Q: What does PBE0-D3(BJ)//ωB97X-D3(BJ) give for the gas-phase dissociative ionization e⁻ + HfHF → HfF⁺ + H + 2 e⁻ (remark: not checked against measurements)?
A: The reaction threshold energy from thermochemistry at 0 K is 9.77 eV.

Q: What does B2GP-PLYP-D3(BJ)//ωB97X-D3(BJ) give for the gas-phase electron-impact dissociative ionization VS<sub>2</sub> + e⁻ → S⁺ + VS + 2e⁻ (remark: not checked against measurements; spin-contaminated)?
A: The reaction threshold energy from thermochemistry at 0 K is 14.46 eV.

Q: What does PBE0-D3(BJ)//ωB97X-D3(BJ) give for the gas-phase electron-impact dissociative ionization e + CrH<sub>2</sub> → CrH⁺ + H + 2e (remark: not checked against measurements)?
A: The reaction threshold energy from thermochemistry at 0 K is 9.70 eV.

Task: estimate the ωB97M-V//ωB97X-D3(BJ) result for the gas-phase dissociative ionization e⁻ + Ga(EtCp)Me → GaMe⁺ + EtCp + 2 e⁻ (remark: not checked against measurements).
Answer: reaction threshold energy from thermochemistry at 0 K 8.94 eV

Q: What does r2SCAN-D4//ωB97X-D3(BJ) give for electron-impact ion-pair formation from gas-phase CHF<sub>2</sub>Cl giving CHFCl⁺ and F⁻ (remark: not checked against measurements)?
A: The reaction threshold energy from thermochemistry at 0 K is 10.14 eV.

Q: What does PBE0-D3(BJ)//ωB97X-D3(BJ) give for gas-phase dissociative attachment (e + SnCl<sub>2</sub>(AsH<sub>3</sub>) → Cl + SnCl(AsH<sub>3</sub>)⁻, anion made up of weakly associated fragments) (remark: not checked against measurements)?
A: The reaction threshold energy from thermochemistry at 0 K is 2.72 eV.

Task: estimate the ωB97M-V//ωB97X-D3(BJ) result for the gas-phase ion-pair formation e⁻ + ZnH(vinyl) → ZnH⁺ + C2H3⁻ + e⁻ (remark: not checked against measurements).
Answer: reaction threshold energy from thermochemistry at 0 K 10.58 eV

Q: What does CCSD(T)//ωB97X-D3(BJ) give for the gas-phase electron-impact dissociative ionization SnCl<sub>2</sub>(NH<sub>3</sub>) + e⁻ → Cl⁺ + SnCl(NH<sub>3</sub>) + 2e⁻ (remark: not checked against measurements)?
A: The reaction threshold energy from thermochemistry at 0 K is 17.05 eV.

Q: What does B2GP-PLYP-D3(BJ)//ωB97X-D3(BJ) give for the gas-phase dissociative electron attachment e⁻ + CH2=C=CH2 → CH2C≡CH⁻ + H (parent molecule: allene) (remark: not checked against measurements)?
A: The reaction threshold energy from thermochemistry at 0 K is 2.90 eV.

Q: What does r2SCAN-D4//ωB97X-D3(BJ) give for the gas-phase dissociative ionization e⁻ + Zn(OiPr) → Zn + OiPr⁺ (rearranged) + 2 e⁻ (remark: not checked against measurements)?
A: The reaction threshold energy from thermochemistry at 0 K is 7.04 eV.

Task: estimate the r2SCAN-D4//ωB97X-D3(BJ) result for the gas-phase ion-pair formation e⁻ + Bi(OMe)2 → Bi(OMe)⁻ + OCH3⁺ (rearranged) + e⁻ (remark: not checked against measurements).
Answer: reaction threshold energy from thermochemistry at 0 K 8.28 eV

Task: estimate the PBE0-D3(BJ)//ωB97X-D3(BJ) result for the gas-phase ion-pair formation e⁻ + Mo(C6H6)(CO)2 → Mo(C6H6)(CO)⁻ + CO⁺ + e⁻ (remark: not checked against measurements).
Answer: reaction threshold energy from thermochemistry at 0 K 15.44 eV

Q: What does r2SCAN-D4//ωB97X-D3(BJ) give for the gas-phase ion-pair formation e⁻ + nPrOH → CH3CH2CH2O⁺ (rearranged) + H⁻ + e⁻ (parent molecule: 1-propanol) (remark: not checked against measurements)?
A: The reaction threshold energy from thermochemistry at 0 K is 9.70 eV.

Q: What does ωB97M-V//ωB97X-D3(BJ) give for the gas-phase dissociative ionization e⁻ + AlCl2(StBu) → AlCl(StBu) + Cl⁺ + 2 e⁻ (remark: not checked against measurements)?
A: The reaction threshold energy from thermochemistry at 0 K is 18.06 eV.

Q: What does r2SCAN-D4//ωB97X-D3(BJ) give for the gas-phase dissociative electron attachment e⁻ + NbCl4(NCO) → NbCl3(NCO) + Cl⁻ (remark: not checked against measurements)?
A: The reaction threshold energy from thermochemistry at 0 K is -0.33 eV.

Q: What does PBE0-D3(BJ)//ωB97X-D3(BJ) give for the gas-phase ion-pair formation e⁻ + TiCpBr → TiBr⁺ + Cp⁻ + e⁻ (remark: not checked against measurements)?
A: The reaction threshold energy from thermochemistry at 0 K is 9.85 eV.

Task: estimate the PBE0-D3(BJ)//ωB97X-D3(BJ) result for the gas-phase dissociative ionization e⁻ + n-C3F7I → CF3CFCF2I + F⁺ + 2 e⁻ (parent molecule: heptafluoro-1-iodopropane).
Answer: reaction threshold energy from thermochemistry at 0 K 22.12 eV

Task: estimate the r2SCAN-D4//ωB97X-D3(BJ) result for the gas-phase dissociative ionization e⁻ + WO(OMe) → WO + OCH3⁺ (rearranged) + 2 e⁻ (remark: not checked against measurements; a ground state's spin is unsure).
Answer: reaction threshold energy from thermochemistry at 0 K 12.16 eV

Task: estimate the r2SCAN-D4//ωB97X-D3(BJ) result for the gas-phase dissociative ionization e⁻ + GaH3(SMe2) → GaH3⁺ (as loosely held pieces) + Me2S + 2 e⁻ (remark: not checked against measurements).
Answer: reaction threshold energy from thermochemistry at 0 K 10.99 eV

Q: What does B2GP-PLYP-D3(BJ)//ωB97X-D3(BJ) give for the gas-phase electron-impact dissociative ionization e + SOBr → SO⁺ + Br + 2e (remark: not checked against measurements)?
A: The reaction threshold energy from thermochemistry at 0 K is 12.01 eV.

Task: estimate the B2GP-PLYP-D3(BJ)//ωB97X-D3(BJ) result for the gas-phase dissociative ionization e⁻ + Te(iPr)Cl → Te(iPr)⁺ + Cl + 2 e⁻ (remark: not checked against measurements).
Answer: reaction threshold energy from thermochemistry at 0 K 10.66 eV

Q: What does PBE0-D3(BJ)//ωB97X-D3(BJ) give for the dissociative attachment process e + AlHI → I + AlH⁻ in the gas phase (remark: not checked against measurements)?
A: The reaction threshold energy from thermochemistry at 0 K is 2.06 eV.

Task: estimate the PBE0-D3(BJ)//ωB97X-D3(BJ) result for the gas-phase dissociative ionization e⁻ + GaF2Br → GaF2⁺ + Br + 2 e⁻ (remark: not checked against measurements).
Answer: reaction threshold energy from thermochemistry at 0 K 12.82 eV

Q: What does ωB97M-V//ωB97X-D3(BJ) give for the gas-phase ion-pair formation e⁻ + Si(tBu)F3 → Si(tBu)F2⁺ + F⁻ + e⁻ (remark: not checked against measurements)?
A: The reaction threshold energy from thermochemistry at 0 K is 10.87 eV.

Q: What does r2SCAN-D4//ωB97X-D3(BJ) give for the gas-phase electron-impact dissociative ionization ReOF + e⁻ → O⁺ + ReF + 2e⁻ (remark: not checked against measurements; a ground state's spin is unsure)?
A: The reaction threshold energy from thermochemistry at 0 K is 20.84 eV.

Task: estimate the ωB97M-V//ωB97X-D3(BJ) result for the gas-phase dissociative ionization e⁻ + SiMe3(OCH2CF3) → SiMe2(OCH2CF3)⁺ (rearranged) + CH3 + 2 e⁻ (remark: not checked against measurements).
Answer: reaction threshold energy from thermochemistry at 0 K 9.87 eV

Task: estimate the r2SCAN-D4//ωB97X-D3(BJ) result for the gas-phase dissociative electron attachment e⁻ + CuCl(OH) → CuCl + OH⁻ (remark: not checked against measurements; the double hybrid and the other functionals disagree).
Answer: reaction threshold energy from thermochemistry at 0 K 1.43 eV

Task: estimate the ωB97M-V//ωB97X-D3(BJ) result for the gas-phase ion-pair formation e⁻ + ZrCl2(OiPr) → ZrCl(OiPr)⁺ + Cl⁻ + e⁻ (remark: not checked against measurements).
Answer: reaction threshold energy from thermochemistry at 0 K 8.10 eV

Q: What does ωB97M-V//ωB97X-D3(BJ) give for the dissociative attachment process e + MoOI<sub>2</sub> → O⁻ + MoI<sub>2</sub> in the gas phase (remark: not checked against measurements; unsure, as CCSD(T) disagrees)?
A: The reaction threshold energy from thermochemistry at 0 K is 4.97 eV.

Q: What does PBE0-D3(BJ)//ωB97X-D3(BJ) give for the gas-phase electron-impact dissociative ionization TeHBr + e⁻ → H⁺ + TeBr + 2e⁻ (remark: not checked against measurements)?
A: The reaction threshold energy from thermochemistry at 0 K is 16.11 eV.

Q: What does CCSD(T)//ωB97X-D3(BJ) give for the gas-phase dissociative ionization e⁻ + SiF2(NMe2) → SiF(NMe2)⁺ + F + 2 e⁻ (remark: not checked against measurements)?
A: The reaction threshold energy from thermochemistry at 0 K is 13.36 eV.

Task: estimate the r2SCAN-D4//ωB97X-D3(BJ) result for the dissociative attachment process e + WHF<sub>3</sub> → H⁻ + WF<sub>3</sub> in the gas phase (remark: not checked against measurements; a ground state's spin is unsure).
Answer: reaction threshold energy from thermochemistry at 0 K 2.18 eV